Computed values

Formula  Symmetry  Functional  Density of states within about 0.2 eV of the Fermi level [states/eV per atom]
GaIr<sub>7</sub>  Fm-3m, #225  OFR2  0.807